r2SCAN predicts that K6Ti2O7 [P2_1/c, No. 14] has a magnetic moment of 0.00 μB/atom. r2SCAN+U predicts that GdVF6 [Fm-3m, No. 225] (remark: the magnetic order is undecided) has a magnetic moment of 0.62 μB/atom.